DFT results

Si2GeO6 (space group C222); DFT-PBE (remark: doubtful: it includes the strain energy of another functional's geometry); energy relative to the composition-weighted average of SiO₂ and GeO₂ in their P6222 forms: 6.697 meV/atom